{"compound": "gaseous GaF3(SMe2)⁻", "system": "doublet, in loosely held pieces, anion of: (dimethyl sulfide)trifluorogallium", "method": "ωB97X-D3(BJ)", "Hirshfeld charge on Ga [e]": 0.48, "least positive Hirshfeld partial charge among the fluorine atoms [e]": -0.39, "maximum F partial atomic charge (Hirshfeld) [e]": -0.37, "Hirshfeld Nα − Nβ for the Ga atom": 0.01, "Hirshfeld spin population on each F atom": 0.00}
{"compound": "1L-SnS2 on polar 1L-Ga2Se3 (α-In2Se3 type)", "system": "cells: 1×1 on 1×1, polar layer: strained to match, dipole toward SnS2, fourfold side at the interface", "method": "HSE06 on r²SCAN+rVV10 geometries", "remark": "not checked against measurements; rough, as the gap is nearly or fully closed", "valence band edge relative to the vacuum level above the top surface (at 0.24 of the distance from Γ to M) [eV]": -4.941, "layer 1 character of the valence-band maximum (bottom layer = 1) [%]": 100, "layer 2 character of the valence-band maximum (bottom layer = 1) [%]": 0.00, "conduction band edge at M with respect to the vacuum level above the slab [eV]": -4.938, "layer-projected weight of the conduction band minimum (CBM) on layer 1 from the bottom [%]": 2, "layer-projected weight of the conduction band minimum (CBM) on layer 2 from the bottom [%]": 98}